formula & space group & system & theory & D(E) averaged from about 0.2 eV below to about 0.2 eV above EF [states/eV per atom] & Fermi velocity averaged over the Fermi surface [10⁵ m/s] \\
\hline
Pd3Zn & #221 & - & LDA (VWN) & 1.048 & 3.559 \\
TiMoNbIr & F-43m & on the lattice of TiTaNbIr & HSE06 & 0.376 & 2.767 \\